Calculated properties

Calculations on hexagonal FePt₂ in P6̄2m with r²SCAN (remark: metallic, and in good metals electrons carry most of the heat) yield a bulk over shear modulus of 2.86, a longitudinal sound speed of 4.46 km/s, a transverse sound speed of 2.18 km/s, a mean sound speed of 2.45 km/s, a Debye temperature of 299 K and a minimum lattice thermal conductivity of 0.83 W/(m K). With r²SCAN, we obtain for H-type La2Si2O7 in P-1 a bulk over shear modulus of 1.95, a longitudinal sound speed of 5.42 km/s, a transverse sound speed of 2.99 km/s, a mean sound speed of 3.34 km/s, a Debye temperature of 420 K and a minimum lattice thermal conductivity of 1.1 W/(m K). With r²SCAN, we obtain for monoclinic Ba₂AgAl₃ in Cm (remark: metallic, and in good metals electrons carry most of the heat) a bulk over shear modulus of 2.32, a longitudinal sound speed of 3.47 km/s, a transverse sound speed of 1.82 km/s, a mean sound speed of 2.03 km/s, a Debye temperature of 197 K and a minimum lattice thermal conductivity of 0.42 W/(m K). Calculations on orthorhombic La₂Zn₂Sn in Cmmm with r²SCAN (remark: metallic, and in good metals electrons carry most of the heat) yield a bulk over shear modulus of 1.87, a longitudinal sound speed of 3.93 km/s, a transverse sound speed of 2.19 km/s, a mean sound speed of 2.44 km/s, a Debye temperature of 247 K and a minimum lattice thermal conductivity of 0.53 W/(m K). Calculations on orthorhombic Cu₇Ag in Cmmm with r²SCAN (remark: metallic, and in good metals electrons carry most of the heat) yield a bulk over shear modulus of 3.32, a longitudinal sound speed of 4.77 km/s, a transverse sound speed of 2.21 km/s, a mean sound speed of 2.49 km/s, a Debye temperature of 322 K and a minimum lattice thermal conductivity of 0.96 W/(m K). Calculations on tetragonal TiMnCu₄Zn₂ in P4/mmm with r²SCAN (remark: metallic, and in good metals electrons carry most of the heat) yield a bulk over shear modulus of 2.67, a longitudinal sound speed of 5.05 km/s, a transverse sound speed of 2.52 km/s, a mean sound speed of 2.83 km/s, a Debye temperature of 359 K and a minimum lattice thermal conductivity of 1.0 W/(m K). Calculations on Zr3(AsO4)4(O2)2 in P-1 with r²SCAN yield a bulk over shear modulus of 1.83, a longitudinal sound speed of 4.23 km/s, a transverse sound speed of 2.38 km/s, a mean sound speed of 2.65 km/s, a Debye temperature of 312 K and a minimum lattice thermal conductivity of 0.79 W/(m K). Calculations on cubic Ba₂TaWO₆ in Fm3̄m with r2SCAN+U yield a bulk over shear modulus of 1.80, a longitudinal sound speed of 5.86 km/s, a transverse sound speed of 3.31 km/s, a mean sound speed of 3.68 km/s, a Debye temperature of 455 K and a minimum lattice thermal conductivity of 1.2 W/(m K).